First-principles data

- α-cristobalite SiO$_2$(101) surface with a single-silanol density of 4.9 nm⁻², reaction O-Cr(C5H5)* + H2O → O-Cr(OH)* + CpH (co-reactant's ligand exchange; following O-H* + CrCp2 → O-Cr(C5H5)* + CpH; the grafted Cr is bonded to one O and one OH of the surface), 1.63 nm² cell: transition-state theory on ωB97M-V//r2SCAN+rVV10 (remark: r2SCAN+rVV10 missed its lab check on barriers; a lower path may exist; the products lie above the transition state) log10 of the reaction rate per free site in s⁻¹ from the gas at 1 Torr and 100 °C -4.3, log10 of the reaction rate per free site in s⁻¹ from the gas at 1 Torr and 200 °C -3.3, log10 of the reaction rate per free site in s⁻¹ from the gas at 1 Torr and 300 °C -2.5, log10 of the reaction rate per free site in s⁻¹ from the gas at 1 Torr and 400 °C -2.0, log10 of the surface reaction rate constant in s⁻¹, starting from the adsorbed state, at 100 °C -3.0, log10 of the surface reaction rate constant in s⁻¹, starting from the adsorbed state, at 200 °C 0.1